1. bare Mo(110) surface, reaction BuNH2 → C4H10N* + H* (by C-H scission; BuNH2 = butylamine), 1.12 nm² surface unit cell: r²SCAN+rVV10 C–H separation at the saddle point for the bond that breaks 1.52 Å, lower bound on the imaginary frequency of the transition state 1018 1/cm, zero-point energy correction to the transition-state energy relative to the separated reactants -0.16 eV